First-principles data

Within transition-state theory on optB88-vdW//r²SCAN+rVV10, HfCl4 adsorbed on a full inhibitor layer of (dimethylamino)trimethylsilane (bound by SiMe3(NMe2) + H* → SiC3H9* + C2H7N; 2.7 per nm²) on amorphous WO3 with 4.1 OH per nm² (a model of tungsten's native oxide) (1.46 nm² cell) (remark: not checked against measurements; one patch of a glass that a learned potential made; with estimated vibrations) is found to have a log10(k_des/s⁻¹) for molecular desorption at 150 °C of 11.3, a log10(k_des/s⁻¹) for molecular desorption at 250 °C of 12.3 and a log10(k_des/s⁻¹) for molecular desorption at 350 °C of 12.9.